compound & method & result \\
\hline
ZrPtGe(100) on top of Ti$_5$Si$_3$(10$\bar{1}$1) & r2SCAN+rVV10 & shortest distance across 2.42 Å \\
ScAs(100) on top of WO$_3$(001) & r2SCAN+rVV10 & shortest distance across 2.06 Å; interface dipole -2.17 eV \\